First-principles data

Crystal & Symmetry & Case & Theory & Result \\
\hline
LiAgBr2 & R-3m & - & r2SCAN & enthalpy of formation -1.08 eV atom⁻¹ \\
Ti₂B₃ & Cmcm & wavelength: 450, thickness: 10 & PBEsol, for the best-conducting or the mean polarisation & lowest plasmon energy (best-conducting or mean polarization) 9.39 eV \\
Zr₃Ac₂O₉ & P1̄ & - & r2SCAN & total magnetic moment per atom 0.00 Bohr magnetons per atom \\
RbIBrCl & Cm & - & r2SCAN+rVV10 & V/N 36.3 Å3/atom \\